Calculated properties

ωB97M-V/SMD//B3LYP-D4 run on third transition state of HF attack on the silicon nitride model cluster Si(NHSiH3)(NH2)2-NHSiH3 in aqueous solution (Si–N cleavage pathway), 3 further explicit waters, etchant at 1 mol/L, associative path; at this point: H transfer finished: Wiberg bond order between the central Si and the leaving N = 0.42, IAO charge on the central Si atom = 1.76 e, IAO charge q(N) of the leaving atom = -0.95 e
ωB97M-V/SMD//B3LYP-D4 run on transition state 2 of the aqueous Si(NH2)2(OH)-NHSiH3 + HCl reaction (Si-N cleavage, silicon nitride cluster model), 3 further explicit waters, etchant at 1 mol/L, its parts already together, associative path; at this point: 3 H transfers finished: Wiberg bond order between the central Si and the leaving N = 0.59, IAO charge on the central Si atom = 1.77 e, IAO charge q(N) of the leaving atom = -1.13 e
ωB97M-V/SMD//B3LYP-D4 run on intermediate 2 of Si(NH2)2(OH)-NHSiH3 + H2O (Si–N scission, H3PO4-assisted, aqueous, silicon nitride cluster model), 3 further explicit waters, etchant at 1 mol/L, associative path; at this point: adduct finished: Wiberg bond order between the central Si and the leaving N = 0.79, IAO charge on the central Si atom = 1.80 e, IAO charge q(N) of the leaving atom = -1.18 e
ωB97M-V/SMD//B3LYP-D4 run on second transition state for Si–N bond breaking in aqueous SiCN etching by H2O with the aid of H3PO4 (cluster model Si(NH2)3-N(CH3)2), 3 further explicit waters, etchant at 1 mol/L, associative path; at this point: 2 H transfers finished: Wiberg bond order between the central Si and the leaving N = 0.45, IAO charge on the central Si atom = 1.74 e, IAO charge q(N) of the leaving atom = -0.48 e